Computed values

formula; space group; method; result
tetragonal Rh4Zn2GaSn; No. 123; r²SCAN; "4p orbital population per Ga atom (occupied states) 2.3; Ga 4p-band center vs. E_F (occupied states) -4.18 eV; 5s orbital population per Sn atom (occupied states) 1.3; Sn 5s-band center vs. E_F (occupied states) -8.99 eV; 5p orbital population per Sn atom (occupied states) 2.8; Sn 5p-band center vs. E_F (occupied states) -4.70 eV"
tetragonal ZnGa4Al4; No. 139; r²SCAN; "3d orbital population per Zn atom (occupied states) 9.9; Zn 3d-band center vs. E_F (occupied states) -7.95 eV; 4s orbital population per Ga atom (occupied states) 1.2; Ga 4s-band center vs. E_F (occupied states) -5.54 eV; 4p orbital population per Ga atom (occupied states) 2.0; Ga 4p-band center vs. E_F (occupied states) -4.51 eV"
tetragonal Sr2TiPt4Ga3; No. 115; r²SCAN; "4p orbital population per Ga atom (occupied states) 2.4; Ga 4p-band center vs. E_F (occupied states) -3.25 eV"
orthorhombic Ti2Rh5Pt; No. 55; r²SCAN; "3d orbital population per Ti atom (occupied states) 2.7; Ti 3d-band center vs. E_F (occupied states) -2.45 eV; 4d orbital population per Rh atom (occupied states) 8.2; Rh 4d-band center vs. E_F (occupied states) -2.85 eV; 5d orbital population per Pt atom (occupied states) 8.8; Pt 5d-band center vs. E_F (occupied states) -3.97 eV"
tetragonal SrPdBi; No. 109; r2SCAN+rVV10; "4d orbital population per Pd atom (occupied states) 9.5; Pd 4d-band center vs. E_F (occupied states) -2.69 eV; 6s orbital population per Bi atom (occupied states) 1.8; Bi 6s-band center vs. E_F (occupied states) -10.93 eV; 6p orbital population per Bi atom (occupied states) 4.1; Bi 6p-band center vs. E_F (occupied states) -2.31 eV"
monoclinic C7H15ClN2O; No. 4; r2SCAN+rVV10; "2p orbital population per N atom (occupied states) 3.0; occupied N 2p band centre relative to the VBM -3.73 eV; 3p orbital population per Cl atom (occupied states) 5.7; occupied Cl 3p band centre relative to the VBM -0.23 eV"
monoclinic CrTe5; No. 10; r2SCAN+rVV10; "3d orbital population per Cr atom (occupied states) 4.9; Cr 3d-band center vs. E_F (occupied states) -2.15 eV; 5s orbital population per Te atom (occupied states) 1.9; Te 5s-band center vs. E_F (occupied states) -11.27 eV; 5p orbital population per Te atom (occupied states) 4.1; Te 5p-band center vs. E_F (occupied states) -3.01 eV"
tetragonal Nb2NiRuSn2; No. 122; r²SCAN; "4d orbital population per Nb atom (occupied states) 4.2; occupied Nb 4d band centre relative to the VBM -2.13 eV; 3d orbital population per Ni atom (occupied states) 8.8; occupied Ni 3d band centre relative to the VBM -2.46 eV; 4d orbital population per Ru atom (occupied states) 7.4; occupied Ru 4d band centre relative to the VBM -2.44 eV"
tetragonal La2Pd4Sn3Bi; No. 115; r²SCAN; "6p orbital population per Bi atom (occupied states) 3.2; Bi 6p-band center vs. E_F (occupied states) -3.49 eV"
K2UCl4F2; P-1; r2SCAN+U; "3p orbital population per Cl atom (occupied states) 5.5; occupied Cl 3p band centre relative to the VBM -2.62 eV; 2p orbital population per F atom (occupied states) 5.4; occupied F 2p band centre relative to the VBM -4.91 eV"
monoclinic RbK2TlF6; No. 14; r²SCAN; "4p orbital population per Rb atom (occupied states) 6.0; occupied Rb 4p band centre relative to the VBM -6.96 eV; 3p orbital population per K atom (occupied states) 6.0; occupied K 3p band centre relative to the VBM -9.72 eV; 6s orbital population per Tl atom (occupied states) 0.6; occupied Tl 6s band centre relative to the VBM -4.05 eV"
Ti2NiPd; Pm; r²SCAN; "3d orbital population per Ti atom (occupied states) 2.9; Ti 3d-band center vs. E_F (occupied states) -1.91 eV; 3d orbital population per Ni atom (occupied states) 8.8; Ni 3d-band center vs. E_F (occupied states) -2.18 eV; 4d orbital population per Pd atom (occupied states) 9.1; Pd 4d-band center vs. E_F (occupied states) -4.30 eV"
K2Cm2Ti3O10; I4/mmm; r²SCAN; "3p orbital population per K atom (occupied states) 6.0; occupied K 3p band centre relative to the VBM -12.13 eV; Cm 6d orbital occupancy per atom 1.1; center of gravity of occupied Cm 6d states relative to the valence band edge E_v -3.15 eV; Cm 5f orbital occupancy per atom 7.1; center of gravity of occupied Cm 5f states relative to the valence band edge E_v -1.45 eV"
beta-lithium hexafluorotitanate(III); -; r2SCAN+U; "3d orbital population per Ti atom (occupied states) 1.9; occupied Ti 3d band centre relative to the VBM -3.62 eV; 2p orbital population per F atom (occupied states) 5.7; occupied F 2p band centre relative to the VBM -5.68 eV"
monoclinic Ba2Au6ZnSn; No. 12; r²SCAN; "5s orbital population per Sn atom (occupied states) 1.6; Sn 5s-band center vs. E_F (occupied states) -7.77 eV; 5p orbital population per Sn atom (occupied states) 3.3; Sn 5p-band center vs. E_F (occupied states) -3.26 eV"
Cs3RbV2Br9; C2/m; r2SCAN+U+rVV10; "5p orbital population per Cs atom (occupied states) 6.0; occupied Cs 5p band centre relative to the VBM -7.77 eV; 4p orbital population per Rb atom (occupied states) 6.0; occupied Rb 4p band centre relative to the VBM -10.34 eV; 3d orbital population per V atom (occupied states) 3.5; occupied V 3d band centre relative to the VBM -1.70 eV"
tetragonal Mn6Ge2CN; No. 115; r²SCAN; "3d orbital population per Mn atom (occupied states) 5.5; Mn 3d-band center vs. E_F (occupied states) -3.23 eV; 4s orbital population per Ge atom (occupied states) 1.6; Ge 4s-band center vs. E_F (occupied states) -9.23 eV; 4p orbital population per Ge atom (occupied states) 3.4; Ge 4p-band center vs. E_F (occupied states) -3.59 eV"
Pt5InSb; P4/mmm; r²SCAN; "5s orbital population per Sb atom (occupied states) 1.5; Sb 5s-band center vs. E_F (occupied states) -10.86 eV; 5p orbital population per Sb atom (occupied states) 3.3; Sb 5p-band center vs. E_F (occupied states) -4.86 eV"
monoclinic Cs2WBr4F2; No. 12; r2SCAN+U+rVV10; "2p orbital population per F atom (occupied states) 5.6; occupied F 2p band centre relative to the VBM -4.83 eV"
tetragonal Sc2V2Ge2C; No. 139; r²SCAN; "3d orbital population per Sc atom (occupied states) 1.8; Sc 3d-band center vs. E_F (occupied states) -2.29 eV; 3d orbital population per V atom (occupied states) 3.9; V 3d-band center vs. E_F (occupied states) -2.34 eV; 4s orbital population per Ge atom (occupied states) 1.4; Ge 4s-band center vs. E_F (occupied states) -9.07 eV"
triclinic CH5PO3N2; No. 2; r2SCAN+rVV10; "2p orbital population per C atom (occupied states) 2.3; occupied C 2p band centre relative to the VBM -5.32 eV; 1s orbital population per H atom (occupied states) 0.5; occupied H 1s band centre relative to the VBM -7.29 eV; 3p orbital population per P atom (occupied states) 1.4; occupied P 3p band centre relative to the VBM -5.30 eV"
monoclinic CeY3S6; No. 11; r²SCAN; "5d orbital population per Ce atom (occupied states) 1.7; 4f orbital population per Ce atom (occupied states) 1.2; occupied Ce 4f band centre relative to the VBM -0.23 eV; 4d orbital population per Y atom (occupied states) 1.7; 3p orbital population per S atom (occupied states) 4.7; occupied S 3p band centre relative to the VBM -2.97 eV"
monoclinic SrBi2IrO6; No. 14; r²SCAN; "6s orbital population per Bi atom (occupied states) 1.7; occupied Bi 6s band centre relative to the VBM -9.80 eV; 6p orbital population per Bi atom (occupied states) 1.5; occupied Bi 6p band centre relative to the VBM -4.53 eV; 5d orbital population per Ir atom (occupied states) 6.7; occupied Ir 5d band centre relative to the VBM -3.42 eV"
tetragonal MgCoB; No. 129; r²SCAN; "3d orbital population per Co atom (occupied states) 8.0; Co 3d-band center vs. E_F (occupied states) -2.26 eV; 2p orbital population per B atom (occupied states) 3.0; B 2p-band center vs. E_F (occupied states) -3.73 eV"